Simulation summary

[TASK] an O vacancy with added H near the interface of monoclinic HfO2(001) on amorphous SiO2, 0.2 Å into the monoclinic HfO2 from interface 1 (remark: one site in one model; a metastable level in HSE06; the passivant doesn't stay bonded at the defect; the defect moves or rebonds away from this site; includes a wider rearrangement of the stack; its depth differs with its charge; the same calculation in HSE06 missed its lab check): Fermi level above the monoclinic HfO₂ VBM at which charge states +2 and +1 have equal formation energy = 2.12 eV